Within rev-vdW-DF2, BF* → B* + F* on W(110) is found to have a B-F bond length in the transition state (breaking bond) of 1.96 Å, a magnitude of the imaginary vibrational wavenumber at the saddle point, slab kept rigid of 330 cm-1, a q_ads(TS), net Bader charge of -1.08 e and an E_ZPE(TS) − E_ZPE(IS) of -0.03 eV.